Zn2MgO3 (space group Imm2) by r²SCAN → mean atomic volume 11.8 Å³/atom
Fe6Al3VSi2 (space group Cmmm), +1.6% uniaxial strain along [001] by r²SCAN → min. optical phonon freq. at Γ (imag. as negative) 196.8 cm^-1
ordered Mg0.5Hg0.5S0.25Se0.75 (space group P3m1) by PBEsol → min. optical phonon freq. at Γ (imag. as negative) 19.73 cm^-1
Ga3In4N7 (space group R3m) by PBEsol → polycrystalline shear modulus in the Voigt-Reuss-Hill approximation 65.17 GPa, polycrystalline Young's modulus (Hill) 170.9 GPa, C11 250.7 GPa, C12 100.4 GPa, C13 87.73 GPa, C33 307.5 GPa
Ti2Pt2NiCuAl2 (space group P-4m2) by LDA → mean atomic volume 13.6 Å³/atom
Hf3Zr2SSe9 (space group P3m1) by rVV10 → compression modulus 36 GPa
Pb2BaN2 (space group P-3m1), lattice parameters set to BaCd2N2 values by r²SCAN → min. optical phonon freq. at Γ (imag. as negative) 91.90 cm^-1
MoTa5N6 (space group Imm2) by PBEsol → electrical resistivity at 300 K 20.5 μΩ-cm
ordered CaHg0.5Zn0.5S2 (space group R3m) by PET-MAD-S 1.6 (machine-learned potential) → mean atomic volume 26.7 Å³/atom
Ir3Ta (space group P6_3/mmc) by r²SCAN → min. optical phonon freq. at Γ (imag. as negative) 109.7 cm^-1
ordered CoAlSi0.75Ge0.25 (space group I4mm) by PBEsol+DMFT → calculated energy gap 0.00 eV
ordered W0.5Mo0.5Ni (space group Pm) by rSCAN (remark: doubtful) → Fermi-surface average of v_F 3.297 10⁵ m/s
LaLuSe3 (space group Pnma) by r2SCAN+SOC (remark: doubtful: it includes the strain energy of another functional's geometry) → enthalpy of formation -2.23 eV per atom
OsFrF6 (space group R-3m) by LDA → calculated energy gap 0.96 eV
La2OSeF2 (space group R-3m) by r²SCAN → average electron effective mass 1.47 m_0
AlSc6N7 (space group Immm), biaxially strained by +1.6% in the (001) plane, cell otherwise fixed by PET-OMAD-S (machine-learned potential) → min. optical phonon freq. at Γ (imag. as negative) -106.1 cm^-1
ordered BeZn0.5Cd0.5Te2 (space group Pc) by r²SCAN (remark: without LO-TO splitting) → top zone-centre optical mode 453 cm^-1
TlNaSSe (space group I2_12_12_1) by PBEsol → mean atomic volume 29.5 Å³/atom
PbSnCo (space group Ima2) by SCAN+rVV10 → N(E) within ~0.4 eV of E_F 0.624 states/eV per atom
CuSi2P3 (space group Imm2), biaxially strained by -2% in the (100) plane by revPBE0 → calculated E_g (direct) 0.866 eV
KBrF2 (space group P6_3/mmc) by r²SCAN → volumetric mass density 2.731 g/cm^3, mean nearest-neighbor separation 2.155 angstrom, length of lattice vector a 4.321 angstrom, lattice constant c 11.81 angstrom, average first-shell bond length around the F site 1.980 angstrom
Sn2ScMg (space group P4/mmm) by r²SCAN → mean atomic volume 22.7 Å³/atom
Co8N (space group Fm-3m), sheared by +4.5% between the [001] and [110] axes by r²SCAN → min. optical phonon freq. at Γ (imag. as negative) 91.93 cm^-1
Be2FrBO3F2 (space group R32) by BEEF-vdW → C13 23.49 GPa, C33 46.91 GPa, C44 18.74 GPa, Poisson's ratio from the Hill-averaged bulk and shear moduli 0.242, polycrystalline longitudinal elastic wave velocity v_l 4.856 km s⁻¹, transverse acoustic velocity v_T in polycrystalline form 2.835 km s⁻¹